Simulation summary

trigonal Pb₂S₅Se₃W₂ [P3m1] (at 1 GPa) was studied in HSE06 hybrid DFT, where its average DOS within approximately ±0.4 eV of the Fermi level equals 0.245 states/eV per atom. Measurements on Sn (I41/amd) find a longitudinal speed of sound of 3.43 km/s and a transverse speed of sound of 1.67 km/s (298 K). Measurements on Sn (beta (white tin), I41/amd) find a Poisson's ratio of 0.33. Measurements on Sn (white) find a Debye temperature of 200 K (low temperature limit). Within r2SCAN meta-GGA, bct Sn [I4/mmm] is found to have an elastic stiffness c13 of 48.24 GPa, an elastic stiffness c44 of 8.70 GPa, a Poisson's ratio (Hill) of 0.390, a longitudinal wave velocity of the polycrystalline aggregate of 3.039 km/s, a transverse sound velocity vt of the polycrystalline aggregate of 1.289 km/s and an elastic Debye temperature θD of 144.4 K. hexagonal Co₆GeNi [P6̄m2] was studied in PBEsol+SOC, where its average DOS within approximately ±0.2 eV of the Fermi level equals 1.185 states/eV per atom, its highest spin magnetic moment among all atomic sites equals 1.438 Bohr magnetons and its highest atom-resolved orbital moment mL in absolute value equals 0.072 Bohr magnetons. hexagonal AlNNb₂ [P6₃/mmc] was studied in r2SCAN+rVV10, where its atomic volume equals 13.9 Å³ per atom. monoclinic CrN₄NbZr₂ [C2/m] was studied in DFT (PBEsol), where its E_form equals -1.38 eV per atom. Within r2SCAN meta-GGA, trigonal BiHInRb [P3m1] (remark: doubtful: the gap is so narrow that the bands may be inverted) is found to have an electron band mass of 0.03 m_0. hexagonal Fe₆SiZn [P6̄m2] was studied in MS2 (remark: doubtful: it includes the strain energy of another functional's geometry), where its E_form equals -0.08 eV per atom. Mo6SnSi [P4/mmm] was studied in DFT (PBEsol), where its wavenumber of the lowest-lying optical phonon at the Brillouin zone centre (negative if imaginary) equals 37.78 cm⁻¹.